- HfSiC2 (space group P-4m2): r2SCAN+rVV10 atomic volume 13 Å³/atom
- CaPbO2 (space group P-6m2): DFT-PBEsol hole effective mass (harmonic mean over directions) 0.719 m_0, Hill shear modulus 34.35 GPa, polycrystalline Young's modulus (Hill) 92.65 GPa, second-order elastic constant C11 136.6 GPa, second-order elastic constant C12 91.79 GPa
- TiMgGeO5 (space group Amm2), +1.2% (010) biaxial strain: DFT-PBEsol atomic volume 11 Å³/atom
- Ni3PdFe3Mn (space group P4mm): PET-OMat-S (machine-learned potential) minimum optical phonon frequency ω_min at the Γ point (imaginary modes negative) 73.18 cm⁻¹